rhombohedral La2CSe [R-3m, No. 166] by DFT-PBEsol → calculated band gap 0.00 eV
Hf2CSn [R3m] by DFT-PBEsol → calculated band gap 0.00 eV
(110) tetragonal cadmium(II) telluride surface [P42/mnm, No. 136], t_film = 8.4 Å by DFT-PBEsol → calculated band gap 0.00 eV [expt.: bulk CdTe (F-43m): band gap 1.45 eV (bulk)]
monoclinic Sc5Y2N7 [C2/m, No. 12] by r2SCAN+SOC → calculated band gap 0.40 eV
hexagonal Ni3ErSi2 [P6/mmm, No. 191] by hybrid DFT (HSE06) → calculated band gap 0.00 eV
Mg5PdAg4 [P4/mmm] by DFT-PBEsol → calculated band gap 0.00 eV
InRuLa3, film, in (10-10) orientation,, ~13 Å thick, indexed on the ordered crystal's axes, outermost La replaced by Y by hybrid DFT (HSE06) → calculated band gap 0.00 eV
(100) tetragonal nickel tantalate surface [P42/mnm, No. 136], t_film = 9.5 Å by DFT-PBEsol → calculated band gap 0.57 eV
(10-10) hexagonal dinickel silicide surface [P-62m, No. 189], t_film = 11.1 Å by hybrid DFT (HSE06) → calculated band gap 0.00 eV [expt.: bulk Ni2Si (Pnma): band gap 0 eV (metallic, no gap)]
CuMnNiGeO6 [R3] by hybrid DFT (HSE06) (remark: not the ground state) → calculated band gap 0.00 eV
(10-10) hexagonal Ag6LaSr2 surface [P6/mmm, No. 191], t_film = 7.1 Å by HISS → calculated band gap 0.00 eV
monoclinic ScY5As3Te3 [Cm, No. 8] by WC → calculated band gap 0.00 eV